Computed values

Ag3Cd2In (P-3m1) | r²SCAN | root-mean-square Fermi velocity 14.81 10⁵ m/s | plasma frequency along a 8.14 eV | plasma frequency along b 8.14 eV | plasma frequency along c 7.57 eV
zinc palladium oxide (ZnPdO$_{3}$) (R3c) | r²SCAN+rVV10 | shear modulus 85 GPa | Young's modulus 224 GPa
SrCaVMoO$_{6}$ (P2$_{1}$) | r²SCAN+U | density 5.19 g/cm³ | energy above competing phases 32 meV/atom
K$_{8}$Hf$_{4}$(O$_{2}$)F$_{22}$ (P$\bar{1}$) | HSE06 | theoretical band gap 6.21 eV